Relaxed structures from a DFT study of Fe on Al's site in Al7BN8 (Cm)

They can include metastable forms and reference structures, such as a clean host or a free molecule. Learned potentials proposed many of the starting structures, and made any amorphous part.

A periodic cell (Al104B15FeN120, charge -2, atomic moments summing to 3.1 μB), relaxed in r2SCAN:
240
Lattice="9.7746 -9.1373 5.2844 -9.7746 -9.1373 -5.2844 4.8652 -9.1373 -10.5552" pbc="T T T"
Al 0.058 -22.849 -13.139
Al 0.054 -19.782 -13.143
N -1.851 -19.71 -13.076
Al 0.023 -16.763 -13.143
Al -4.807 -16.731 -13.146
Al 0.028 -13.7 -13.141
N -1.829 -16.993 -12.869
Al -2.388 -15.241 -12.369
N 0.81 -21.319 -12.293
N 0.655 -18.28 -12.271
N -4.242 -15.219 -12.265
N 0.81 -15.228 -12.295
B -2.43 -18.271 -12.242
N 2.97 -21.31 -10.683
N 2.968 -15.228 -10.678
N -1.918 -12.16 -10.657
N 3.117 -24.34 -10.551
N -1.922 -18.311 -10.611
Al -0.028 -18.278 -10.561
Al -4.89 -15.224 -10.564
N -1.777 -15.214 -10.564
Al 0.092 -15.228 -10.551
Al -0.021 -12.177 -10.559
Al 0.118 -21.318 -10.536
N 3.126 -18.269 -10.538
N 3.127 -12.186 -10.541
Al 2.475 -16.781 -9.655
Al -2.398 -16.711 -9.668
Al -2.403 -13.733 -9.665
Al 2.48 -13.672 -9.655
Al 2.496 -10.687 -9.656
N 5.358 -25.909 -9.628
Al 2.494 -22.869 -9.647
N 5.476 -22.808 -9.633
N 0.607 -19.772 -9.634
Al 2.487 -19.762 -9.65
N 5.482 -19.817 -9.634
N 0.595 -16.773 -9.644
N -4.283 -16.724 -9.638
N 5.487 -16.723 -9.639
N -4.285 -13.722 -9.637
N 0.6 -13.681 -9.644
N 5.487 -13.732 -9.639
N 0.612 -10.683 -9.639
N 5.484 -10.638 -9.634
Al 4.959 -22.855 -7.857
Al 0.065 -19.812 -7.858
Al 4.949 -19.782 -7.855
Al 9.827 -19.807 -7.854
Al 4.946 -16.76 -7.861
Al 0.059 -16.736 -7.867
Al 9.833 -16.74 -7.854
Al -4.817 -13.686 -7.862
Al 0.06 -13.712 -7.867
Al 4.948 -13.691 -7.862
Al -4.829 -10.657 -7.853
Al 4.96 -10.663 -7.857
Al 0.07 -10.643 -7.864
N 3.032 -22.965 -7.798
N 7.916 -19.889 -7.795
N 3.029 -19.669 -7.802
N 3.027 -16.874 -7.811
N -1.858 -16.619 -7.805
N 7.914 -16.62 -7.8
N -1.857 -13.826 -7.805
N 7.914 -13.838 -7.799
N 3.03 -13.578 -7.811
N -6.743 -10.787 -7.815
N 3.034 -10.78 -7.805
N -1.845 -10.53 -7.803
N 3.023 -7.475 -7.77
N 7.905 -22.615 -7.74
N 0.655 -21.318 -6.99
Al 2.498 -21.322 -6.984
N 5.69 -21.303 -7.006
B 7.34 -21.312 -6.991
N 10.418 -21.32 -6.991
N 0.81 -18.272 -7.02
B 2.446 -18.277 -7.003
N 5.537 -18.266 -6.992
Al 7.382 -18.263 -6.975
N 10.58 -18.273 -7.014
N -4.07 -15.224 -7.019
B -2.438 -15.225 -7.005
N 0.648 -15.225 -7.003
Al 2.49 -15.226 -6.997
N 5.701 -15.227 -7.019
B 7.339 -15.225 -7.003
N 10.419 -15.226 -6.997
B -7.317 -12.169 -7.001
N -4.233 -12.175 -6.997
Al -2.392 -12.175 -6.989
N 0.816 -12.178 -7.023
B 2.451 -12.168 -7.008
N 5.536 -12.186 -6.993
Al 7.38 -12.188 -6.981
N -4.047 -9.132 -7.02
B -2.429 -9.134 -6.999
N 0.66 -9.138 -6.991
Al 2.503 -9.13 -6.979
N 5.689 -9.147 -6.993
N 2.973 -18.274 -5.413
N 12.742 -18.285 -5.415
N -1.913 -15.225 -5.403
N 7.872 -15.23 -5.399
N -6.797 -12.184 -5.407
N 2.976 -12.174 -5.418
N -1.89 -9.136 -5.403
N 2.978 -6.087 -5.388
N 3.129 -21.316 -5.257
Al 5.008 -21.311 -5.254
Al 0.121 -18.273 -5.26
Al 4.875 -18.267 -5.276
Al -0.013 -15.224 -5.285
N 3.13 -15.225 -5.276
Al 5.009 -15.227 -5.26
Al 9.779 -15.23 -5.271
Al -4.901 -12.167 -5.28
N -1.75 -12.177 -5.265
Al 0.124 -12.177 -5.265
Al 4.878 -12.187 -5.279
N -6.605 -9.169 -5.293
Al -9.746 -9.121 -5.279
Al -4.781 -9.136 -5.26
Al 0 -9.134 -5.277
Al 5.011 -9.14 -5.251
Al 0.129 -6.089 -5.253
N 8.026 -18.264 -5.249
Al 9.911 -18.265 -5.249
N 8.014 -12.191 -5.248
N 3.13 -9.138 -5.246
N 0.608 -19.82 -4.362
Al 2.49 -19.826 -4.364
N 5.49 -19.761 -4.351
Al 7.375 -19.752 -4.357
Al -2.392 -16.783 -4.367
N 5.504 -16.771 -4.361
Al 7.385 -16.777 -4.359
N 0.604 -16.722 -4.371
Al 2.489 -16.718 -4.38
N 10.412 -16.722 -4.352
Al 12.327 -16.713 -4.361
N -4.276 -13.675 -4.366
Al -2.394 -13.664 -4.372
N 0.605 -13.725 -4.373
Al 2.487 -13.726 -4.397
N 5.504 -13.684 -4.361
Al 7.383 -13.682 -4.362
N -4.254 -10.687 -4.36
Al -2.388 -10.685 -4.371
Al -7.27 -10.576 -4.37
N 0.616 -10.634 -4.358
Al 2.497 -10.629 -4.361
N -4.251 -7.603 -4.364
Al -2.391 -7.585 -4.37
N 0.619 -7.637 -4.355
Al 2.5 -7.642 -4.363
N 0.616 -4.541 -4.355
Al 2.498 -4.533 -4.364
N 10.381 -13.726 -4.349
N 5.483 -10.695 -4.345
Al 7.368 -10.711 -4.34
Fe -7.118 -7.365 -4.204
Al 0.078 -16.756 -2.58
Al 9.862 -16.76 -2.578
Al 4.955 -16.738 -2.576
N 3.046 -16.637 -2.57
N 3.042 -13.788 -2.593
Al 0.072 -13.691 -2.586
Al 4.953 -13.723 -2.58
Al 9.845 -13.693 -2.572
Al 0.078 -10.674 -2.579
Al 4.95 -10.656 -2.568
Al 0.074 -7.601 -2.58
Al 4.96 -7.623 -2.579
Al 0.073 -4.576 -2.579
N -1.845 -16.872 -2.529
N 7.942 -16.871 -2.52
N -1.846 -13.57 -2.534
N 7.928 -13.582 -2.514
N -1.834 -10.779 -2.527
N 7.92 -10.795 -2.502
N 3.035 -10.533 -2.51
N 3.043 -7.737 -2.517
N -1.836 -7.489 -2.524
N -1.84 -4.694 -2.525
N 3.043 -4.446 -2.522
N 0.81 -15.217 -1.762
B 2.466 -15.197 -1.75
N 0.661 -18.269 -1.727
Al 2.506 -18.247 -1.678
Al -2.376 -15.221 -1.71
N 5.556 -15.23 -1.714
Al 7.389 -15.231 -1.695
N 10.589 -15.223 -1.724
B 12.225 -15.236 -1.711
B -2.426 -12.178 -1.724
N 0.663 -12.182 -1.718
Al 2.505 -12.199 -1.689
N 5.705 -12.188 -1.726
B 7.337 -12.188 -1.704
Al -2.381 -9.135 -1.71
N 0.825 -9.134 -1.738
B 2.457 -9.142 -1.716
N 5.542 -9.137 -1.714
Al 7.383 -9.135 -1.703
B -2.435 -6.09 -1.725
N 0.664 -6.089 -1.717
Al 2.505 -6.088 -1.704
Al -2.383 -3.046 -1.71
N 0.823 -3.043 -1.741
N 3.013 -15.109 -0.325
N 7.869 -12.187 -0.112
N 2.982 -9.139 -0.119
Al 0.155 -15.235 0.028
Al 4.85 -15.238 0.013
N 8.03 -15.228 0.032
Al 0.011 -12.188 0.003
N 3.125 -12.201 0.045
Al 4.994 -12.196 0.032
Al 9.766 -12.183 0.01
Al 0.136 -9.137 0.021
Al 4.881 -9.141 0.004
N 8.018 -9.137 0.024
Al 0 -6.088 -0.001
N 3.139 -6.091 0.022
Al 5.015 -6.088 0.023
Al 0.143 -3.037 0.021
Al 2.511 -13.776 0.948
N 5.501 -13.732 0.927
Al 7.372 -13.743 0.919
Al 2.499 -10.708 0.922
N 5.501 -10.638 0.92
Al 7.38 -10.632 0.915
Al 2.502 -7.584 0.911
N 5.499 -7.639 0.919
Al 2.503 -4.591 0.908
Al 9.851 -10.64 2.706
N 7.932 -10.539 2.753
B 7.35 -9.139 3.568

A periodic cell (Al104B15FeN120, atomic moments summing to 4.5 μB), relaxed in r2SCAN:
240
Lattice="9.7746 -9.1373 5.2844 -9.7746 -9.1373 -5.2844 4.8652 -9.1373 -10.5552" pbc="T T T"
Al 0.058 -22.855 -13.137
Al 0.061 -19.79 -13.134
N -1.854 -19.676 -13.075
Al 0.067 -16.77 -13.126
Al -4.83 -16.743 -13.127
Al 0.06 -13.696 -13.137
N -1.842 -16.905 -12.994
N 0.811 -21.323 -12.293
B -2.435 -18.275 -12.255
N 0.652 -18.282 -12.267
N -4.236 -15.23 -12.273
Al -2.397 -15.23 -12.25
N 0.809 -15.229 -12.292
N 2.969 -21.321 -10.677
N -1.915 -18.286 -10.657
N 2.968 -15.229 -10.678
N -1.915 -12.184 -10.681
Al -0.015 -18.279 -10.552
Al -4.898 -15.228 -10.556
Al -0.015 -12.184 -10.557
N 3.122 -24.362 -10.539
Al 0.12 -21.322 -10.535
N 3.127 -18.275 -10.533
N -1.758 -15.226 -10.525
Al 0.118 -15.229 -10.533
N 3.126 -12.184 -10.535
N 5.436 -25.915 -9.633
Al 2.484 -22.876 -9.645
N 5.487 -22.819 -9.635
N 0.607 -19.775 -9.634
Al 2.487 -19.766 -9.644
N 5.487 -19.824 -9.635
N 0.604 -16.779 -9.637
Al 2.485 -16.785 -9.645
N -4.279 -16.726 -9.638
Al -2.398 -16.721 -9.641
N 5.487 -16.726 -9.634
N -4.28 -13.73 -9.638
Al -2.399 -13.736 -9.642
N 0.605 -13.68 -9.637
Al 2.486 -13.674 -9.645
N 5.486 -13.732 -9.635
N 0.604 -10.687 -9.637
Al 2.485 -10.694 -9.645
N 5.486 -10.634 -9.633
Al 4.95 -22.857 -7.855
Al 0.068 -19.811 -7.857
Al 4.95 -19.787 -7.856
Al 9.832 -19.811 -7.854
Al 4.951 -16.764 -7.856
Al 0.068 -16.74 -7.858
Al 9.832 -16.741 -7.854
Al -4.816 -13.692 -7.859
Al 0.068 -13.717 -7.858
Al 4.951 -13.694 -7.856
Al -4.817 -10.669 -7.862
Al 4.951 -10.67 -7.853
Al 0.068 -10.649 -7.859
N 3.033 -22.97 -7.8
N 7.917 -22.726 -7.799
N 7.915 -19.925 -7.797
N 3.033 -19.674 -7.799
N 3.034 -16.877 -7.801
N -1.849 -16.625 -7.798
N 7.916 -16.628 -7.798
N -1.85 -13.828 -7.799
N 7.915 -13.832 -7.796
N 3.033 -13.58 -7.801
N -6.734 -10.785 -7.81
N 3.033 -10.784 -7.801
N -1.849 -10.534 -7.802
N 3.029 -7.489 -7.793
N 0.656 -21.322 -6.993
Al 2.497 -21.322 -6.981
N 5.701 -21.322 -7.013
B 7.331 -21.322 -6.995
N 10.42 -21.322 -6.989
N 0.819 -18.275 -7.016
B 2.449 -18.275 -6.999
N 5.539 -18.276 -6.992
Al 7.38 -18.275 -6.979
N 10.583 -18.276 -7.013
N -4.065 -15.227 -7.017
B -2.434 -15.227 -6.998
N 0.655 -15.229 -6.995
Al 2.496 -15.229 -6.985
N 5.702 -15.229 -7.014
B 7.332 -15.23 -6.995
N 10.42 -15.23 -6.991
B -7.318 -12.181 -7.002
N -4.229 -12.179 -6.995
Al -2.388 -12.18 -6.982
N 0.819 -12.182 -7.017
B 2.449 -12.181 -7
N 5.539 -12.183 -6.992
Al 7.38 -12.185 -6.976
N -4.06 -9.134 -7.021
B -2.431 -9.136 -7.002
N 0.654 -9.138 -6.993
Al 2.495 -9.139 -6.978
N 5.702 -9.139 -7.004
N 2.977 -18.274 -5.401
N 12.739 -18.279 -5.398
N -1.907 -15.228 -5.4
N 7.862 -15.23 -5.397
N -6.791 -12.184 -5.403
N 2.977 -12.18 -5.403
N -1.908 -9.136 -5.4
N 2.976 -6.09 -5.396
N 3.134 -21.32 -5.256
Al 5.011 -21.32 -5.255
Al 0.128 -18.274 -5.258
Al 4.877 -18.274 -5.277
N 8.019 -18.275 -5.253
Al 9.898 -18.275 -5.252
Al -0.008 -15.228 -5.28
N 3.135 -15.227 -5.26
Al 5.012 -15.229 -5.257
Al 9.763 -15.23 -5.273
Al -4.891 -12.181 -5.279
N -1.748 -12.182 -5.258
Al 0.129 -12.182 -5.259
Al 4.877 -12.183 -5.276
N -6.609 -9.171 -5.284
Al -4.737 -9.14 -5.261
Al -0.007 -9.137 -5.277
N 3.133 -9.136 -5.253
Al 0.128 -6.091 -5.256
N 8.017 -12.184 -5.25
Al 5.01 -9.139 -5.25
N 0.613 -19.823 -4.36
Al 2.494 -19.829 -4.368
N 5.497 -19.771 -4.357
Al 7.378 -19.765 -4.363
Al -2.389 -16.784 -4.368
N 5.498 -16.778 -4.359
Al 7.38 -16.784 -4.364
N 0.613 -16.725 -4.361
Al 2.495 -16.717 -4.371
N 10.385 -16.727 -4.353
Al 12.27 -16.72 -4.361
N -4.271 -13.679 -4.361
Al -2.389 -13.672 -4.369
N 0.613 -13.73 -4.363
Al 2.494 -13.734 -4.377
N 5.499 -13.681 -4.359
Al 7.38 -13.676 -4.363
N 10.378 -13.733 -4.351
N -4.264 -10.687 -4.357
Al -2.385 -10.694 -4.365
N 5.494 -10.689 -4.352
Al 7.375 -10.699 -4.353
Al -7.275 -10.629 -4.362
N 0.612 -10.634 -4.358
Al 2.494 -10.627 -4.365
Fe -7.25 -7.619 -4.352
N -4.276 -7.586 -4.357
Al -2.389 -7.58 -4.366
N 0.611 -7.64 -4.357
Al 2.493 -7.646 -4.364
N 0.612 -4.542 -4.357
Al 2.494 -4.535 -4.364
Al 0.076 -16.761 -2.582
Al 9.847 -16.763 -2.575
Al 4.961 -16.739 -2.581
Al 0.075 -13.692 -2.584
Al 4.96 -13.716 -2.582
Al 9.842 -13.695 -2.573
Al 0.078 -10.672 -2.579
Al 4.958 -10.649 -2.575
Al 0.076 -7.602 -2.578
Al 4.959 -7.624 -2.575
Al 0.076 -4.58 -2.578
N -1.842 -16.877 -2.524
N 7.929 -16.877 -2.519
N 3.044 -16.622 -2.53
N 3.043 -13.818 -2.542
N -1.841 -13.58 -2.525
N 7.926 -13.581 -2.517
N -1.838 -10.786 -2.522
N 7.925 -10.788 -2.512
N 3.041 -10.532 -2.52
N 3.041 -7.738 -2.519
N -1.843 -7.49 -2.522
N -1.842 -4.695 -2.523
N 3.041 -4.442 -2.519
N 0.664 -18.273 -1.718
Al 2.503 -18.268 -1.713
Al -2.38 -15.228 -1.708
N 0.825 -15.225 -1.745
B 2.462 -15.211 -1.736
N 5.551 -15.229 -1.719
Al 7.391 -15.229 -1.701
N 10.592 -15.228 -1.729
B 12.222 -15.229 -1.71
B -2.424 -12.184 -1.72
N 0.664 -12.184 -1.716
Al 2.505 -12.181 -1.706
N 5.71 -12.184 -1.733
B 7.34 -12.184 -1.713
Al -2.374 -9.141 -1.703
N 0.826 -9.137 -1.736
B 2.457 -9.136 -1.718
N 5.547 -9.137 -1.712
Al 7.388 -9.138 -1.698
B -2.426 -6.092 -1.719
N 0.663 -6.091 -1.714
Al 2.504 -6.09 -1.701
Al -2.378 -3.046 -1.706
N 0.826 -3.044 -1.736
N 2.997 -15.173 -0.184
N 7.868 -12.185 -0.115
N 2.985 -9.136 -0.12
Al 0.133 -15.221 0.012
Al 4.891 -15.226 -0.004
N 8.024 -15.229 0.028
Al 0.003 -12.183 0
N 3.143 -12.176 0.022
Al 5.02 -12.183 0.025
Al 9.767 -12.184 0.007
Al 0.138 -9.137 0.023
Al 4.885 -9.137 0.004
N 8.026 -9.137 0.027
Al 0.002 -6.092 0.002
N 3.142 -6.091 0.024
Al 5.02 -6.09 0.025
Al 0.138 -3.046 0.022
Al -0.003 -0.009 -0.005
Al 2.501 -13.666 0.909
N 5.504 -13.733 0.924
Al 7.385 -13.738 0.917
Al 2.502 -10.69 0.913
N 5.505 -10.634 0.923
Al 7.386 -10.628 0.916
Al 2.503 -7.582 0.913
N 5.504 -7.64 0.923
Al 2.503 -4.601 0.914
Al 9.851 -10.648 2.703
N 7.933 -10.536 2.759
B 7.347 -9.139 3.561

A periodic cell (Al104B15FeN120, charge +2, atomic moments summing to 2.8 μB), relaxed in r2SCAN with forces of up to 0.13 eV/Å left:
240
Lattice="9.7746 -9.1373 5.2844 -9.7746 -9.1373 -5.2844 4.8652 -9.1373 -10.5552" pbc="T T T"
N -1.743 -16.502 -13.25
Al 0.073 -22.861 -13.143
Al 0.067 -19.784 -13.121
Al -4.749 -16.754 -13.093
Al 0.084 -13.652 -13.119
N -1.887 -19.699 -13.015
N 0.807 -21.319 -12.295
N 0.623 -18.243 -12.294
N -4.211 -15.216 -12.27
N 0.843 -15.185 -12.287
Al -2.384 -15.065 -12.246
B -2.565 -18.681 -12.062
N 2.974 -21.327 -10.685
N -1.937 -18.347 -10.697
N 2.977 -15.221 -10.678
N -1.906 -12.158 -10.662
Al -0.009 -18.287 -10.571
Al -4.89 -15.22 -10.551
Al -0.007 -12.163 -10.553
N 3.204 -24.382 -10.547
Al 0.129 -21.338 -10.534
N 3.12 -18.277 -10.545
N -1.749 -15.23 -10.54
Al 0.132 -15.219 -10.538
N 3.141 -12.17 -10.534
Al 2.511 -22.888 -9.653
N 0.601 -19.779 -9.65
Al 2.487 -19.769 -9.652
N 0.59 -16.785 -9.658
Al 2.483 -16.785 -9.659
Al -2.407 -16.722 -9.661
Al 2.49 -13.663 -9.654
Al 2.492 -10.683 -9.652
N 5.613 -25.9 -9.629
N 5.512 -22.803 -9.632
N 5.496 -19.819 -9.641
N -4.279 -16.732 -9.649
N 5.493 -16.725 -9.641
N -4.268 -13.725 -9.641
Al -2.387 -13.723 -9.637
N 0.608 -13.67 -9.645
N 5.497 -13.728 -9.637
N 0.618 -10.668 -9.64
N 5.499 -10.628 -9.626
Al 4.948 -22.842 -7.852
Al 0.077 -19.816 -7.865
Al 4.956 -19.778 -7.861
Al 9.845 -19.786 -7.852
Al 4.95 -16.767 -7.868
Al 0.063 -16.746 -7.875
Al 9.844 -16.734 -7.857
Al -4.812 -13.686 -7.863
Al 0.069 -13.714 -7.869
Al 4.945 -13.714 -7.866
Al -4.813 -10.667 -7.87
Al 4.921 -10.721 -7.865
Al 0.072 -10.64 -7.868
N 3.046 -22.973 -7.803
N 7.927 -19.885 -7.799
N 3.035 -19.673 -7.812
N 3.031 -16.882 -7.819
N -1.852 -16.637 -7.824
N 7.925 -16.619 -7.801
N 7.931 -13.853 -7.807
N -1.848 -13.828 -7.803
N 3.031 -13.578 -7.811
N -6.73 -10.759 -7.809
N 3.031 -10.792 -7.806
N -1.848 -10.523 -7.803
N 3.104 -7.514 -7.816
N 7.938 -22.589 -7.74
N 0.664 -21.327 -7.003
Al 2.505 -21.318 -6.985
N 5.707 -21.305 -7.013
B 7.354 -21.27 -6.983
N 10.444 -21.285 -6.978
N 0.82 -18.278 -7.033
B 2.451 -18.282 -7.023
N 5.543 -18.267 -6.997
Al 7.382 -18.257 -6.98
N 10.607 -18.26 -7.008
N -4.064 -15.225 -7.027
B -2.439 -15.223 -7.011
N 0.653 -15.232 -7.017
Al 2.491 -15.233 -7.018
N 5.708 -15.237 -7.023
B 7.341 -15.25 -7.008
N 10.44 -15.228 -6.985
Al 7.375 -12.273 -6.959
B -7.318 -12.172 -7.004
N -4.228 -12.173 -6.999
Al -2.388 -12.175 -6.992
N 0.817 -12.179 -7.027
B 2.443 -12.185 -7.014
N 5.539 -12.209 -6.991
N 5.731 -9.216 -6.974
N -4.075 -9.127 -7.032
B -2.421 -9.136 -7.012
N 0.668 -9.131 -7.003
Al 2.505 -9.143 -6.989
N 2.986 -18.283 -5.423
N 12.783 -18.26 -5.39
N -1.91 -15.228 -5.416
N 7.867 -15.238 -5.4
N -6.788 -12.164 -5.393
N 2.979 -12.177 -5.415
N -1.899 -9.148 -5.414
N 2.99 -6.09 -5.402
N 3.143 -21.317 -5.259
Al 5.021 -21.311 -5.257
Al 0.124 -18.281 -5.281
Al 4.885 -18.275 -5.285
N 8.026 -18.263 -5.255
Al 9.901 -18.264 -5.256
Al -0.017 -15.232 -5.308
N 3.133 -15.229 -5.292
Al 5.013 -15.234 -5.274
Al 9.767 -15.234 -5.276
Al -4.89 -12.183 -5.286
N -1.761 -12.18 -5.263
Al 0.113 -12.175 -5.277
Al 4.874 -12.197 -5.275
Al -9.744 -9.156 -5.301
N -6.624 -9.119 -5.267
Al -4.709 -9.129 -5.268
Al 0.003 -9.141 -5.288
N 3.127 -9.143 -5.257
Al 0.148 -6.086 -5.264
N 8.02 -12.213 -5.243
Al 4.984 -9.153 -5.21
Al 2.487 -16.735 -4.452
N 0.62 -19.817 -4.368
Al 2.501 -19.827 -4.379
N 5.501 -19.763 -4.357
Al 7.381 -19.749 -4.361
Al -2.394 -16.782 -4.388
N 5.494 -16.773 -4.361
Al 7.378 -16.783 -4.366
N 0.614 -16.729 -4.389
N 10.406 -16.721 -4.354
Al 12.282 -16.718 -4.363
N -4.272 -13.678 -4.367
Al -2.396 -13.676 -4.385
N 0.605 -13.731 -4.389
Al 2.478 -13.729 -4.446
N 5.493 -13.694 -4.357
Al 7.378 -13.703 -4.355
N 10.403 -13.745 -4.358
N -4.296 -10.681 -4.351
Al -2.394 -10.693 -4.37
Al -7.274 -10.625 -4.354
N 0.607 -10.64 -4.364
Al 2.484 -10.633 -4.367
N -4.199 -7.598 -4.382
Al -2.328 -7.586 -4.38
N 0.61 -7.641 -4.363
Al 2.492 -7.645 -4.368
N 0.624 -4.537 -4.363
Al 2.504 -4.528 -4.366
Al 7.373 -10.756 -4.311
N 5.497 -10.706 -4.346
Fe -7.173 -7.562 -4.335
Al 0.055 -16.783 -2.625
Al 9.849 -16.76 -2.579
Al 4.97 -16.725 -2.59
N 3.018 -16.58 -2.579
N 3.013 -13.877 -2.571
Al 0.048 -13.666 -2.622
Al 4.964 -13.727 -2.583
Al 9.857 -13.704 -2.579
Al 0.074 -10.665 -2.585
Al 4.95 -10.656 -2.567
Al -4.701 -7.554 -2.614
Al 0.086 -7.599 -2.579
Al 4.961 -7.625 -2.576
Al 0.095 -4.574 -2.583
N -1.837 -16.873 -2.542
N 7.925 -16.872 -2.52
N -1.848 -13.581 -2.535
N 7.93 -13.591 -2.517
N -1.851 -10.783 -2.526
N 7.931 -10.798 -2.504
N 3.039 -10.556 -2.528
N 3.044 -7.74 -2.527
N -1.835 -7.483 -2.524
N -1.82 -4.677 -2.517
N 3.046 -4.427 -2.517
B 2.364 -15.229 -2.134
N 0.856 -15.228 -1.82
N 0.673 -18.259 -1.726
Al 2.502 -18.252 -1.728
Al -2.362 -15.233 -1.711
N 5.529 -15.226 -1.691
Al 7.389 -15.229 -1.696
N 10.622 -15.237 -1.738
B 12.249 -15.214 -1.708
B -2.425 -12.181 -1.723
N 0.657 -12.19 -1.727
Al 2.491 -12.194 -1.706
N 5.703 -12.195 -1.736
B 7.349 -12.194 -1.708
Al -2.38 -9.129 -1.712
N 0.83 -9.138 -1.74
B 2.457 -9.134 -1.717
N 5.547 -9.141 -1.719
Al 7.387 -9.139 -1.706
B -2.4 -6.061 -1.713
N 0.672 -6.086 -1.718
Al 2.511 -6.087 -1.707
Al -2.36 -3.025 -1.705
N 0.837 -3.032 -1.738
N 7.875 -12.18 -0.121
N 2.992 -9.131 -0.131
Al 0.221 -15.19 -0.019
N 8.043 -15.218 0.02
Al 0.007 -12.17 -0.004
N 3.153 -12.184 0.013
Al 5.035 -12.175 0.027
Al 9.778 -12.181 -0.002
Al 0.136 -9.133 0.017
Al 4.89 -9.132 -0.001
N 8.026 -9.134 0.016
Al 0.012 -6.09 -0.003
N 3.148 -6.087 0.016
Al 5.021 -6.089 0.016
Al 0.148 -3.049 0.017
Al 4.959 -15.22 0.055
N 3.045 -15.193 0.159
N 5.531 -13.709 0.945
Al 7.417 -13.728 0.924
Al 2.514 -10.671 0.907
N 5.512 -10.626 0.922
Al 7.392 -10.622 0.911
Al 2.508 -7.577 0.906
N 5.505 -7.635 0.918
Al 2.51 -4.604 0.907
Al 2.516 -13.588 1.016
Al 9.861 -10.646 2.69
N 7.95 -10.518 2.755
B 7.364 -9.127 3.545
